DFT results

Bi2Si2O7 (Fd-3m) / HSE06 hybrid DFT / calculated smallest direct gap 4.606 eV
monoclinic AgGa2S3Br (Cm) / HSE06 hybrid DFT / calculated smallest direct gap 2.535 eV
CdLaCuAsP (Cm), on the lattice of MgLaCuAsP / HSE06 hybrid DFT / calculated smallest direct gap 1.538 eV
Sc2In2P3F3 (C2), +3% uniaxial strain along [010] / BEEF-vdW / calculated smallest direct gap 0.789 eV